Computed values

Sc4Sb3S (#65) by MACE-MPA-0 (machine-learned potential) -> Hill shear modulus 42.13 GPa, Young's modulus (Voigt–Reuss–Hill average) 103.6 GPa, Voigt-Reuss-Hill Poisson ratio ν_VRH 0.230, longitudinal wave speed cL in a polycrystal 4.877 km s⁻¹, vt (polycrystal) 2.889 km s⁻¹, elastic Debye temperature θD 331.5 K
WVP2 (#26) by PET-MAD-S 1.6 (machine-learned potential) -> Hill shear modulus 120.4 GPa, Young's modulus (Voigt–Reuss–Hill average) 292.6 GPa, Voigt-Reuss-Hill Poisson ratio ν_VRH 0.215, longitudinal wave speed cL in a polycrystal 6.121 km s⁻¹, vt (polycrystal) 3.689 km s⁻¹, elastic Debye temperature θD 504.8 K
Co2Mn2YLaP4 (#21) by MACE-MPA-0 (machine-learned potential) -> Hill shear modulus 66.98 GPa, Young's modulus (Voigt–Reuss–Hill average) 167.2 GPa, Voigt-Reuss-Hill Poisson ratio ν_VRH 0.248, longitudinal wave speed cL in a polycrystal 5.543 km s⁻¹, vt (polycrystal) 3.207 km s⁻¹, elastic Debye temperature θD 431.9 K
Nb2LiNaS4 (#164) by PET-OMAD-S (machine-learned potential) -> Hill shear modulus 49.88 GPa, Young's modulus (Voigt–Reuss–Hill average) 123.5 GPa, elastic modulus C11 166.2 GPa, elastic modulus C12 59.48 GPa, elastic modulus C13 34.63 GPa, elastic modulus C33 129.0 GPa